Calculated properties

According to PBE, hexagonal intermetallic ScPtIn in P-62m has a crystallographic density Dx of 9.91 g/cc, an energy relative to the most stable decomposition products of -37 meV/atom, a cohesive energy of 4.90 eV/atom and an electronic density of states at the Fermi level N(EF) of 0.83 per eV per atom. At the r2SCAN+U level, Ag6V2F9 in C2/c shows a crystallographic density Dx of 6.39 g/cc, an energy relative to the most stable decomposition products of 34 meV/atom and an electronic density of states at the Fermi level N(EF) of 0.21 per eV per atom. According to r2SCAN+rVV10, SrAcAsTe in P4/nmm has a ΔHf of -1.88 eV/atom. At the r2SCAN+rVV10 level, monoclinic K2SbI6 in P21/c shows a crystallographic density Dx of 4.36 g/cc, an energy relative to the most stable decomposition products of 35 meV/atom, a cohesive energy of 2.38 eV/atom and an electronic density of states at the Fermi level N(EF) of 0.69 per eV per atom. According to r2SCAN+rVV10, Na2Ca3Sb4 in P21 has an average volume per atom of 29.6 Å³/atom. At the r2SCAN level, rhombohedral MgBe4SiP2 in R-3m shows an average volume per atom of 13.6 Å³/atom. At the r2SCAN+rVV10 level, Li3ScO3 in Pm-3m shows a crystallographic density Dx of 2.62 g/cc, an energy relative to the most stable decomposition products of 92 meV/atom and a cohesive energy of 5.17 eV/atom. At the r2SCAN level, orthorhombic yttrium aluminum boride (YAlB4) in Cmmm shows a ΔHf of -0.54 eV/atom.